DFT results

Lu2YF3Br6 (C2/m, monoclinic), [001] axis strained by +1%, remaining dimensions unchanged | r2SCAN+D3(BJ) | mean distance to the nearest neighbour: 2.441 Å | shortest distance from F to its first shell of neighbours: 2.122 Å | longest distance from F to its first shell of neighbours: 2.159 Å